| crystal | symmetry | system | functional | remark | result | experimental value |
|---|---|---|---|---|---|---|
| orthorhombic Pt2SnSi | Pmn2_1, orthorhombic | under biaxial strain of +1% in the (001) plane | PET-OMAD-S (machine-learned potential) | - | volume 17.1 Å³ per atom | - |
| CoCu | C2/m | -0.8% uniaxial strain along [100] | PBE | - | calculated band gap 0.00 eV | - |
| orthorhombic AlB2P2As | Imm2, orthorhombic | - | r²SCAN | - | calculated band gap 0.43 eV | - |
| Cu2PbNP | P4/mmm | at 4 GPa | WC | - | calculated band gap 0.00 eV | - |
| tetragonal Cs2ClBr | P4mm, tetragonal | under biaxial strain of -1% in the (001) plane | PBE | doubtful | hole mass (harmonic mean over directions) 1.838 m_e | - |
| cubic manganese (Mn) | Im-3m, cubic | - | PBE | not the ground state | density 8.330 g/cm³; mean distance to the nearest neighbour 2.423 Å; lattice constant a 2.798 Å; mean distance from the Mn site to its 8 nearest neighbours 2.423 Å | Mn (α, complex cubic, I-43m): density 7.4 g/cm³ |
| MoSeTe | P-6m2 | +1.5% biaxial strain in the (0001) plane | LDA | - | volume 22.7 Å³ per atom | - |
| orthorhombic IrPtO4 | Cmmm, orthorhombic | - | PBE | - | lattice constant a 6.434 Å; lattice constant b 6.470 Å; lattice constant c 3.213 Å; density 11.21 g/cm³; mean distance to the nearest neighbour 1.991 Å; shortest distance from O to its first shell of neighbours 1.980 Å | - |
| monoclinic HfZrSe4 | Pc, monoclinic | under biaxial strain of +1% in the (010) plane | PET-OMat-S (machine-learned potential) | - | volume 23.7 Å³ per atom | - |
| orthorhombic K2CaFeF7 | Imma, orthorhombic | - | r²SCAN | - | largest spin moment on one atom 4.300 μB | - |
| orthorhombic Ba2SrTi3O9 | Pmm2, orthorhombic | - | rigid-ion Morse (force field) | doubtful | shear modulus (Hill average) 89.60 GPa; Young's modulus (Hill average) 227.5 GPa; Poisson's ratio (Hill average) 0.270; longitudinal speed of sound in a polycrystal 7.045 km/s; transverse speed of sound in a polycrystal 3.957 km/s; elastic Debye temperature 563.8 K | - |
| rock-salt indium nitride | Fm-3m, cubic | - | PBE+D3(BJ) | - | energy relative to the wurtzite structure 158.1 meV/atom | - |
| trigonal GaBAsSb | P3m1, trigonal | - | PBEsol | - | elastic constant C44 -17.83 GPa | - |
| MoAsI | Pnma | - | PBE+D3(BJ) | - | longest distance from Mo to its first shell of neighbours 2.951 Å | - |
| tetragonal KYInTaO6 | P4mm, tetragonal | - | LDA | doubtful: it includes the strain energy of another functional's geometry | formation energy -2.92 eV per atom | - |
| orthorhombic PbPd2O3 | Cmmm, orthorhombic | - | WC | doubtful: it includes the strain energy of another functional's geometry | formation energy -0.43 eV per atom | - |
| rhombohedral Zr2Si3C5 | R3m, rhombohedral | - | vdW-DF2 | - | calculated smallest direct gap 1.207 eV | - |
| monoclinic RbLiF2 | C2/c, monoclinic | uniaxial [100] strain of +1.6% | PBE+D3(BJ) | - | electron effective mass 0.55 electron masses | - |
| cubic AgCuCoSn | F-43m, cubic | 2.5 GPa | WC | - | density of states within about 0.2 eV of the Fermi level 0.692 states/eV per atom; mean Fermi velocity 4.667 10⁵ m/s; spin polarisation near the Fermi level -24.04 % | - |
| GaAlAsSb | P3m1 | - | PBEsol | without LO-TO splitting | highest zone-center phonon 323 cm⁻¹ | - |
| trigonal MgZnO2 | P3m1, trigonal | under biaxial strain of +1.5% in the (0001) plane | MACE-MPA-0 (machine-learned potential) | - | volume 12.4 Å³ per atom | - |
| orthorhombic VIrSi2 | Pmc2_1, orthorhombic | under biaxial strain of -3% in the (001) plane | TPSS | - | density of states within about 0.2 eV of the Fermi level 0.518 states/eV per atom | - |
| ZrTa2 | I4/mmm | - | EAM (force field) | - | volume 19.4 Å³ per atom | - |
| trigonal InBAlN3 | P3m1, trigonal | - | PET-OMat-S (machine-learned potential) | - | volume 10.8 Å³ per atom | - |